First-principles data

| crystal | space group | case | functional | result |
|---|---|---|---|---|
| BaFeNpO5 | C2/c | 237Np Mössbauer spectrum | r²SCAN | isomer shift at Np nuclei (NpAl2 standard) -58 mm/s |
| NaAg2Np3S8 | R3m | 237Np Mössbauer spectrum | r²SCAN+rVV10 | isomer shift at Np nuclei (NpAl2 standard) -4 mm/s |
| Sr2ScNpS6 | P21/c | 237Np Mössbauer spectrum | r²SCAN | isomer shift at Np nuclei (NpAl2 standard) -21 mm/s |
| Rb5NpO6 | C2/m | neptunium-237 Mössbauer spectra | r²SCAN | isomer shift at Np nuclei (NpAl2 standard) -80 mm/s; Mössbauer quadrupole coupling of neptunium -11.68 mm/s; zz component of the Np electric-field-gradient tensor in its principal axis system -5.97 ×10²¹ V/m²; (Vxx − Vyy)/Vzz at the Np site 0.29 |
| FrAuNpTe3 | Cmcm | neptunium-237 Mössbauer spectra | r²SCAN+rVV10 | isomer shift at Np nuclei (NpAl2 standard) 9 mm/s |
| RbCa2NpBr8 | P2/m | 237Np Mössbauer spectrum | r²SCAN | isomer shift at Np nuclei (NpAl2 standard) 31 mm/s |
| AcNp2F11 | Ibam | neptunium-237 Mössbauer spectra | r²SCAN | isomer shift at Np nuclei (NpAl2 standard) -6 mm/s |
| Rb3NpSb2Te6 | C2/m | neptunium-237 Mössbauer spectra | r²SCAN+rVV10 | isomer shift at Np nuclei (NpAl2 standard) 23 mm/s |
| Rb2Ni3NpS6 | Fmmm | neptunium-237 Mössbauer spectra | r²SCAN | isomer shift at Np nuclei (NpAl2 standard) -3 mm/s |
| NaAgNpBr6 | P-31c | 237Np Mössbauer spectrum | r²SCAN | isomer shift at Np nuclei (NpAl2 standard) -1 mm/s |
| Np2Cl8F | P-1 | neptunium-237 Mössbauer spectra | r²SCAN+rVV10 | isomer shift at Np nuclei (NpAl2 standard) -13 mm/s |
| Cs4NpS4 | I-42m | neptunium-237 Mössbauer spectra | r²SCAN+rVV10 | isomer shift at Np nuclei (NpAl2 standard) -19 mm/s |